Calculated properties

tetragonal V₅S₄ (I4/m) | MACE-MPA-0 (machine-learned potential) | energy of formation: -0.89 eV per atom
(112̄0)-oriented rhombohedral YCo₂Zn surface (R3m), 6.0 Å thick film | PBEsol | mean distance to the nearest neighbour: 2.436 Å | distance between the film's outermost nuclei: 4.335 Å | shortest distance between two atoms: 2.200 Å
(110)-oriented cubic Ba₂CaSeO₆ surface (Fm3̄m), 11.5 Å thick film | MVS | ionization potential: 5.18 eV
(001)-oriented monoclinic Au₃Sn₂Ge₂ surface (C2/m), 12.5 Å thick film | r2SCAN | mean distance to the nearest neighbour: 2.642 Å | distance between the film's outermost nuclei: 10.27 Å | shortest distance between two atoms: 2.549 Å
(110)-oriented monoclinic Sr₃Au₄Cu₂ surface (C2/m), 8.3 Å thick film | optB88-vdW (remark: doubtful: it includes the strain energy of another functional's geometry) | surface energy: 0.91 J/m²
YZr5Zn6 (Immm) | PET-MAD-S 1.6 (machine-learned potential) | lowest optical phonon at the zone centre (negative if imaginary): 46.01 cm⁻¹
monoclinic Sn₂TeSeO₁₀ (C2) | r2SCAN | mean electron mass: 0.44 electron masses
Ta2WMo2 (Fmm2) | PET-MAD-S 1.6 (machine-learned potential) | energy of formation: -0.07 eV per atom